| crystal | space group | method | enthalpy of formation [eV/atom] |
|---|---|---|---|
| LiY2RuO6 | P21/c | MACE-MPA-0 (machine-learned potential) | -2.59 |
| RuPN | Cm | PET-OMat-S (machine-learned potential) | -0.17 |
| Ti2CaO5 | P-1 | GGA-PBEsol | -3.19 |
| Ga4Pt5Mn | P4/mmm | r²SCAN | -0.57 |